DFT results

## Ca2Yb2Sb2Te in P212121, temperature: 300
r2SCAN+rVV10 results
lattice contribution to the c-axis thermal conductivity at 300 K from Boltzmann transport theory at the r2SCAN level: 1.30 W/(m K)

## Li2MoO3(TeO3) in R3
r2SCAN results
formation energy from the elements: -1.88 eV per atom

## CuTiS2 in P63mc
isotropic Eliashberg theory in PBEsol results
superconducting T_c within the isotropic approximation to Eliashberg theory: 4.3 K

## Zr2NbTc3 in P-3m1
r2SCAN+rVV10, from the optical spectrum results
free-carrier plasma frequency ω_p: 6.45 eV

## ZnC4O4 in I-4, gap: HSE06, wavelength: 589, thickness: 500
r2SCAN with independent particles and HSE06's gap, where absorption reaches 1 per μm results
remark: by direct transitions alone, 0.33 eV above the indirect gap
photon energy at which the absorption coefficient reaches 1 μm⁻¹: 4.28 eV

## BaHg2Sb2 in I4/mmm
PBEsol results
formation energy from the elements: -0.41 eV per atom

## PaSnN3 in R3c
optB86b-vdW results
formation energy from the elements: -0.81 eV per atom

## BaPdBr6 in R-3
rev-vdW-DF2 results
calculated density: 5.20 g/cc